First-principles data

[DFT (PBEsol)] TiIrSi2 (P21/m), (010) surface, 6.0 Å film: E_vac − EF = 4.71 eV
[rev-vdW-DF2] GeSb2Se4 (No. 160), neutral selenium-on-germanium antisite (Se_Ge), 28-site supercell: average outward relaxation of the first-neighbor shell around the defect = 0.231 Å, maximum change in position of a host atom = 0.262 Å
[DFT (r2SCAN)] (11-20)-oriented SrRbCO3F surface (No. 187), 5.3 Å thin film: average nearest-neighbour interatomic distance = 1.843 Å, separation of the film's two opposite outermost atomic planes = 4.583 Å, shortest nearest-neighbor distance = 1.262 Å
[rev-vdW-DF2] ordered W0.5Mo0.5O3 (No. 26), ultrathin sheet, 1L: cleavage energy Ecl = 0.30 J/m^2